Simulation summary

| formula | system | theory | remark | alloy formation energy referenced to the corresponding SnPtS4 and SnZrS4 sheets [meV/atom] |
|---|---|---|---|---|
| Sn2ZrPtS8 | sheet | HSE03 | doubtful: it includes the strain energy of another functional's geometry | 29.36 |